DFT results

| formula | symmetry | experiment | functional | magnetic moment [μB/atom] |
|---|---|---|---|---|
| trigonal Re2S2SeTe | P3m1, No. 156 | - | GGA-PBE | 0.0 |
| monoclinic Cs2CrV4O13 | Cm, No. 8 | - | r²SCAN | 0.1 |
| monoclinic Ba2MnAlF9 | P2_1, No. 4 | - | PBE+U | 0.4 |
| tetragonal CaFeO2 | P4/mmm, No. 123 | - | RPBE | 0.8 |
| cubic Co | Fm-3m, No. 225 | saturation moment per atom 1.7 μB (fcc, approximate value) | revPBE | 1.7 |
| tetragonal Cr2Co4Ta2Si7 | I4/mmm, No. 139 | - | GGA-PBE | 0.0 |
| tetragonal LiZnVO4 | P4_122, No. 91 | - | r²SCAN | 0.0 |
| monoclinic TlFeHf2F11 | C2/m, No. 12 | - | r²SCAN | 0.3 |